First-principles data

Y4In2O9 (Cm) by DFT (PBEsol) (remark: doubtful: the cell and its end members may not have kept one structure) -> energy of mixing from Y2O3 and In2O3 in the C2/m structure 31.88 meV/atom